Calculated properties

With PBEsol, we obtain for VPd2Pt2 (space group P4/n) (2 + 2 superlattice) a formation energy of -0.31 eV/atom. Calculations on CaAu3Ga (space group I4mm) with MACE-MPA-0 (machine-learned potential) yield a formation energy of -0.52 eV/atom.